| Compound | System | Functional | Remark | Result |
|---|---|---|---|---|
| β-Si3N4(0001) with 6.0 NH2 and 6.0 NH per nm² | reaction N-H* + SiMe2(NMe2)2 → N-SiMe2(NMe2)* + HNMe2 (first ligand exchange), 1.50 nm² cell | RPBE//r²SCAN+rVV10 | not checked against measurements | reactant adsorption energy (negative if bound) 0.31 eV; energy change on going from the separated reactants to the separated products 0.34 eV; reaction energy ΔE, separated reactants → separated products, at the most favorable site found 0.24 eV; energy of the adsorbed products relative to the separated reactants, before desorption 0.56 eV; product desorption energy -0.22 eV |
| fluorinated ZnO(10$\bar{1}$0) in the wurtzite structure, 11.9×10¹⁴ F/cm² | ligand transfer F* + BCl3 → Cl* + BFCl2, which hands Cl to a top Zn atom (originally bonded to 4 F and 1 O), A = 1.34 nm² per surface cell | ωB97M-V//r²SCAN+rVV10 | not checked against measurements; the surface is metastable, as it has a lower form | reactant adsorption energy before reaction (negative means binding) -1.10 eV; energy change of reaction, separated reactants to products after desorption -1.14 eV; ΔE from separated reactants to adsorbed products, prior to desorption -1.56 eV; E$_{des}$ of the gaseous product 0.42 eV |
| a-SiO$_{2}$ with 4.1 surface OH sites per nm² | etch step (*O)3SiF + MeOH(g) → (*O)2SiF(OCH3) + *OH (MeOH breaking the Si-O back bond), Si site with initial bond lengths Si-F 1.58 Å and Si-O 1.60, 1.61, 1.63 Å, breaking the 1.63 Å bond, 1.45 nm² cell | r²SCAN+rVV10 | not checked against measurements; one patch of a glass that a learned potential made; one site of one small amorphous model; the reference surface relaxed to a lower form; the surface is metastable, as it has a lower form | E$_{ads}$ of the reactant (negative if bound) -0.67 eV; reaction energy from separated reactants to product -1.17 eV |
| clean α-MoO$_{3}$(010) | ligand transfer O* + PCl3 → O-PCl2* + Cl*, which hands Cl to a top Mo atom (originally bonded to 6 O), A = 1.29 nm² per surface cell | RPBE//r²SCAN+rVV10 | not checked against measurements; an electron probably moves on adsorption; the adsorbed molecule has all but reacted; the slab may be too thin; the surface has already gained unpaired spins | reactant adsorption energy before reaction (negative means binding) -0.07 eV |
| 2×1-reconstructed Si(001) with unrebonded SB steps, otherwise H-terminated | reaction Si3H8(g) → Si2H5* + SiH3* (dissociative adsorption) at two neighbouring atoms of a step's edge (bare Si and bare Si), lateral cell area of 4.73 nm² | RPBE//r²SCAN+rVV10 | not checked against measurements | reactant adsorption energy (negative if bound) 0.50 eV; reaction energy relative to the separated reactants -1.34 eV |
| hydroxylated monoclinic HfO2(-111), with 2.3 terminal OH and 2.3 bridging OH per nm² | reaction (O)2Hf(NEtMe)2* + H2O → (O)2Hf(NEtMe)(OH)* + HNEtMe (co-reactant's ligand exchange; following O-H* + Hf(NEtMe)4 → O-Hf(NEtMe)3* + HNEtMe and then O-H* + O-Hf(NEtMe)3* → (O)2Hf(NEtMe)2* + HNEtMe; the grafted Hf is bonded to three O of the surface), 1.31 nm² cell | RPBE//r²SCAN+rVV10 | not checked against measurements | reactant adsorption energy (negative if bound) -0.60 eV; energy change on going from the separated reactants to the separated products -0.95 eV; reaction energy ΔE, separated reactants → separated products, at the most favorable site found -1.50 eV; energy of the adsorbed products relative to the separated reactants, before desorption -0.73 eV; product desorption energy -0.22 eV |
| otherwise H-terminated 4H-SiC(000$\bar{1}$) with bilayer steps | reaction PH3(g) → PH2* + H* (dissociative adsorption; PH2 goes to the Si atom and H to the C atom) at an atom of a step's edge and the lower terrace's nearest (bare Si and bare C), lateral cell area of 2.62 nm² | HSE06-D3(BJ)//r²SCAN+rVV10 | not checked against measurements | reactant adsorption energy (negative if bound) -1.66 eV; reaction energy relative to the separated reactants -3.99 eV |
| otherwise hydrogen-terminated silicon (001)-(2×1) with one arsenic atom just below the adsorption site | reaction Si2H6(g) → SiH3* + SiH3* (dissociative adsorption) at the two atoms of one dimer (bare Si and bare Si), lateral cell area of 2.36 nm² | RPBE//r²SCAN+rVV10 | not checked against measurements | reactant adsorption energy (negative if bound) 0.36 eV; reaction energy relative to the separated reactants -1.05 eV |
| 2×1-reconstructed Si(001), otherwise H-terminated | reaction Si3H8(g) → SiH(SiH3)2* + H* (dissociative adsorption; SiH(SiH3)2 goes to the Ge atom and H to the Si atom) at the two atoms of one dimer (bare Si and bare Ge), lateral cell area of 2.36 nm² | rev-vdW-DF2//r²SCAN+rVV10 | not checked against measurements | reactant adsorption energy (negative if bound) -0.60 eV; reaction energy relative to the separated reactants -2.15 eV |
| Ru(0001) clean surface | reaction HfCl4 → HfCl3* + Cl* (dissociative adsorption), lateral cell area of 1.01 nm² | rev-vdW-DF2//r²SCAN+rVV10 | not checked against measurements | reactant adsorption energy (negative if bound) -2.40 eV; reaction energy relative to the separated reactants -2.41 eV; product energy referenced to the separated reactants, at the energetically preferred site found -2.47 eV |
| bare GaAs(110) surface | reaction Zn(CH3)2(g) → ZnCH3* + CH3* (dissociative adsorption; ZnCH3 goes to the As atom and CH3 to the Ga atom) at two top atoms that surface each other across a trough (bare Ga and bare As), lateral cell area of 1.35 nm² | r²SCAN+rVV10 | not checked against measurements | reactant adsorption energy (negative if bound) -0.72 eV; reaction energy relative to the separated reactants -0.93 eV |
| InN(0001)-(2×2):H with N adatoms | reaction Mg(C5H5)2(g) + H* → MgC5H5* + C5H6(g) (exchange with a surface group; the molecule's C atom bonds to the surface group's H atom, and the rest of the molecule stays on the surface) at a surface N adatom, lateral cell area of 1.30 nm² | r²SCAN+rVV10 | not checked against measurements | reactant adsorption energy (negative if bound) -1.20 eV; energy change on going from the separated reactants to the separated products 0.75 eV; energy of the adsorbed products relative to the separated reactants, before desorption 0.01 eV; product desorption energy 0.74 eV |
| OH-covered a-InGaZnO$_{4}$ with 6.9 OH nm⁻² | reaction O-ZnEt* + H2O → O-Zn(OH)* + C2H6 (co-reactant's ligand exchange; following O-H* + ZnEt2 → O-ZnEt* + C2H6; the grafted Zn is bonded to two O of the surface), lateral cell area of 1.16 nm² | HSE06-D3(BJ)//r²SCAN+rVV10 | not checked against measurements; one patch of a glass that a learned potential made | reactant adsorption energy (negative if bound) -0.90 eV; energy change on going from the separated reactants to the separated products -0.13 eV; reaction energy ΔE, separated reactants → separated products, at the most favorable site found -1.01 eV; energy of the adsorbed products relative to the separated reactants, before desorption -0.51 eV; product desorption energy 0.38 eV |
| Ge(111):H (1 H per top Ge) | etch step (*Ge)3GeH + CF2(g) → (*Ge)2GeH-CF2-*Ge (CF2 inserting into the Ge-Ge back bond), 1.25 nm² slab model | r²SCAN+rVV10 | not checked against measurements | E$_{ads}$ of the reactant (negative if bound) -0.14 eV; reaction energy from separated reactants to product -0.99 eV |
| hydroxylated α-Al$_{2}$O$_{3}$(0001) with 15.3 bridging OH/nm² | reaction O-H* + SiHCl3 → O-SiHCl2* + HCl (first ligand exchange), lateral cell area of 1.37 nm² | rev-vdW-DF2//r²SCAN+rVV10 | not checked against measurements | reactant adsorption energy (negative if bound) -0.41 eV; energy change on going from the separated reactants to the separated products -0.21 eV; reaction energy ΔE, separated reactants → separated products, at the most favorable site found -0.46 eV |
| non-crystalline HfF$_{4}$ | ligand transfer F* + SiHCl(CH3)2 → Cl* + SiHF(CH3)2, which hands Cl to a top Hf atom (originally bonded to 6 F), A = 1.39 nm² per surface cell | ωB97M-V//r²SCAN+rVV10 | not checked against measurements; one site of one small amorphous model | reactant adsorption energy before reaction (negative means binding) -0.88 eV; energy change of reaction, separated reactants to products after desorption -0.21 eV; ΔE from separated reactants to adsorbed products, prior to desorption -1.11 eV; E$_{des}$ of the gaseous product 0.90 eV |
| H-precovered In$_{0.25}$Ga$_{0.75}$N(0001), reaction site excepted | reaction NH3(g) + CH3* → NH2* + CH4(g) (exchange with a surface group; the molecule's H atom bonds to the surface group's C atom, and the rest of the molecule stays on the surface) at a surface Ga atom, 3/4 ML H, with an H-terminated Ga neighbour, 1.11 nm² supercell | RPBE//r²SCAN+rVV10 | not checked against measurements; one random arrangement of the alloy | reactant adsorption energy (negative if bound) -0.98 eV; energy change on going from the separated reactants to the separated products -0.37 eV; energy of the adsorbed products relative to the separated reactants, before desorption -0.13 eV; product desorption energy -0.25 eV |